## CaAuAs (space group P-6m2)
DFT (LDA) results
elastic constant C13: 28.95 GPa
elastic constant C33: 82.20 GPa
elastic constant C44: 24.66 GPa
Poisson's ratio (Hill average): 0.313
longitudinal speed of sound in a polycrystal: 3.809 km/s
transverse speed of sound in a polycrystal: 1.986 km/s

## CaNiO (space group P42/mmc), on the lattice of CaNiN
DFT-PBEsol results
remark: doubtful: a control may not isolate what it is meant to, or may not be quite as described
elastic constant C13: 42.66 GPa

## ZrPdAg (space group I4mm)
DFT-r2SCAN results
elastic constant C13: 100.7 GPa
elastic constant C33: 234.0 GPa
elastic constant C44: 58.44 GPa
Poisson's ratio (Hill average): 0.340

## LaCdPS (space group R-3m)
DFT-PBEsol results
elastic constant C13: 44.36 GPa
elastic constant C33: 98.57 GPa
elastic constant C44: 30.69 GPa
Poisson's ratio (Hill average): 0.315
longitudinal speed of sound in a polycrystal: 4.364 km/s
transverse speed of sound in a polycrystal: 2.269 km/s

## Mg3Zn3Se4Te2 (space group P3m1)
DFT-PBEsol results
elastic constant C13: 32.17 GPa
elastic constant C33: 89.30 GPa
elastic constant C44: 13.20 GPa
Poisson's ratio (Hill average): 0.341
longitudinal speed of sound in a polycrystal: 4.072 km/s
transverse speed of sound in a polycrystal: 1.998 km/s

## CsKGe2P2 (space group P3m1)
DFT-PBEsol results
elastic constant C13: 20.35 GPa
elastic constant C33: 64.32 GPa
elastic constant C44: 23.96 GPa
median energy of the optical transitions: 3.434 eV
Poisson's ratio (Hill average): 0.233
longitudinal speed of sound in a polycrystal: 4.194 km/s

## NbSe (space group P63/mmc), on the lattice of NbS
DFT-r2SCAN results
elastic constant C13: 243.7 GPa
elastic constant C33: 485.0 GPa
elastic constant C44: 244.1 GPa
Poisson's ratio (Hill average): 0.313
longitudinal speed of sound in a polycrystal: 6.877 km/s
transverse speed of sound in a polycrystal: 3.590 km/s

## InGaAl5N7 (space group R3m)
DFT-PBEsol results
elastic constant C13: 85.50 GPa
elastic constant C33: 407.4 GPa
elastic constant C44: 81.99 GPa
Poisson's ratio (Hill average): 0.272
Vickers hardness (empirical estimate): 15.08 GPa
longitudinal speed of sound in a polycrystal: 8.525 km/s